First-principles data

compound; space group; system; functional; remark; result
monoclinic HfO2; P21/c; C on O's site next to Sn on Hf's site, on the O site with 4 Hf neighbours at a mean 2.20 Å, net spin 2 μB at charge 0 and 1 μB at charge -1, in a metastable form at charge 0; HSE06 + one-dimensional multiphonon theory; "one charge is never the lowest (negative U); the host also self-traps holes; other routes probably dominate; such values missed their lab check badly, and real capture can be far faster"; "direct multiphonon hole capture cross-section at 300 K, charge state -1 6.6e-24 cm²; direct multiphonon hole capture cross-section at 150 K, charge state -1 1.1e-24 cm²; direct multiphonon hole capture cross-section at 450 K, charge state -1 5.3e-23 cm²; hole trapping coefficient at 300 K via direct multiphonon emission, trap charge state -1 prior to capture 4.4e-17 cm³/s; activation energy of the hole capture cross section near 300 K for charge state -1 0.11 eV"
HfSiO4; I41/amd; Mn on Hf's site, net spin 4 μB at charge -1 and 5 μB at charge -2; HISS + one-dimensional multiphonon theory with HSE06 coupling; "other routes probably dominate; depends on where the coupling is taken; such values missed their lab check badly, and real capture can be far faster"; direct multiphonon hole capture cross-section at 300 K, charge state -2 4.2e-24 cm²
InGaZnO4; P2/m; Si on Ga's site next to a vacancy of Ga, with its cations ordered, net spin 1 μB at charge -1 and 0 μB at charge -2, in a metastable form at charge -1; HISS + one-dimensional multiphonon theory with HSE06 coupling; "one charge is never the lowest (negative U); from an extrapolated curve; near or past the s-wave limit, so it only shows fast capture; depends on where the coupling is taken; such values missed their lab check badly, and real capture can be far faster"; direct multiphonon hole capture cross-section at 300 K, charge state -2 9.9e-15 cm²
wurtzite ZnO; P63mc; Pt on Zn's site, net spin 0 μB at charge 0 and 1 μB at charge -1, in a metastable form at charge 0; DD-r2SCAN + one-dimensional multiphonon theory with HSE06 coupling; "a lower electronic state was found; such values missed their lab check badly, and real capture can be far faster"; direct multiphonon-emission cross section for conduction-band electron capture at 300 K, q = 0 6.1e-14 cm²
corundum (Al2O3); -; hydrogen at an interstitial site complexed with a silicon dopant on an aluminum site, spin magnetic moments of 1 and 0 μB in charge states +1 and 0, respectively, metastable in charge state +1; DD-r2SCAN + one-dimensional multiphonon theory with HSE06 coupling; "one charge is never the lowest (negative U); such values missed their lab check badly, and real capture can be far faster"; direct multiphonon hole capture cross-section at 300 K, charge state 0 3.3e-23 cm²
β-Si3N4; -; hydrogen at an interstitial site complexed with hydrogen at an interstitial site, total magnetization (μB): 0 for q = +2, 1 for q = +1; HISS + one-dimensional multiphonon theory with HSE06 coupling; "one charge is never the lowest (negative U); the pair isn't bound at some charges; one vibration describes it poorly; such values missed their lab check badly, and real capture can be far faster"; direct multiphonon hole capture cross-section at 300 K, charge state +1 2.7e-20 cm²
diamond cubic Si; -; nitrogen substitutional complexed with a germanium substitutional, total magnetization (μB): 1 for q = 0, 0 for q = -1; HISS + one-dimensional multiphonon theory with HSE06 coupling; "from an extrapolated curve; other routes probably dominate; such values missed their lab check badly, and real capture can be far faster"; direct multiphonon hole capture cross-section at 300 K, charge state -1 3.4e-20 cm²
c-BN; -; carbon dopant on a boron site, total magnetization (μB): 1 for q = 0, 0 for q = -1; DD-r2SCAN + one-dimensional multiphonon theory with HSE06 coupling; "one charge is never the lowest (negative U); from an extrapolated curve; other routes probably dominate; such values missed their lab check badly, and real capture can be far faster"; direct multiphonon hole capture cross-section at 300 K, charge state -1 3.9e-18 cm²
wurtzite GaN; P63mc; O on N's site next to a vacancy of Ga, net spin 1 μB at charge -1 and 0 μB at charge -2; HSE06 + one-dimensional multiphonon theory; "from an extrapolated curve; other routes probably dominate; such values missed their lab check badly, and real capture can be far faster"; "direct multiphonon hole capture cross-section at 300 K, charge state -2 2.2e-20 cm²; direct multiphonon hole capture cross-section at 150 K, charge state -2 1.2e-20 cm²; direct multiphonon hole capture cross-section at 450 K, charge state -2 8.1e-20 cm²; hole trapping coefficient at 300 K via direct multiphonon emission, trap charge state -2 prior to capture 2.2e-13 cm³/s; activation energy of the hole capture cross section near 300 K for charge state -2 0.06 eV"
4H-SiC; -; magnesium dopant on a silicon site complexed with a boron dopant on a carbon site, on the quasi-cubic site of C and the quasi-cubic site of Si, net spin 1 μB at charge +2 and 2 μB at charge +1; r2SCAN + one-dimensional multiphonon theory with HSE06 coupling; "it has rearranged away from the named sites; one charge is never the lowest (negative U); the same atoms are lower as another defect; from an extrapolated curve; other routes probably dominate; such values missed their lab check badly, and real capture can be far faster"; "direct multiphonon-emission cross section for conduction-band electron capture at 300 K, q = +2 6.7e-20 cm²; direct multiphonon hole capture cross-section at 300 K, charge state +1 1.1e-20 cm²"
cubic Y2O3; -; silicon dopant on an yttrium site, Y site in a shell of 6 O, mean radius 2.28 Å, charge states -1 and -2 with net moments of 0 μB and 1 μB respectively, the -1 state being metastable; DD-r2SCAN + one-dimensional multiphonon theory with HSE06 coupling; "it has rearranged away from the named sites; other routes probably dominate; such values missed their lab check badly, and real capture can be far faster"; direct multiphonon-emission cross section for conduction-band electron capture at 300 K, q = -1 7.3e-19 cm²
zinc-blende GaAs; F-43m; titanium at an interstitial site, total magnetization (μB): 2 for q = +2, 3 for q = +1; r2SCAN + one-dimensional multiphonon theory with HSE06 coupling; "from an extrapolated curve; other routes probably dominate; depends on where the coupling is taken; such values missed their lab check badly, and real capture can be far faster"; direct multiphonon hole capture cross-section at 300 K, charge state +1 6e-19 cm²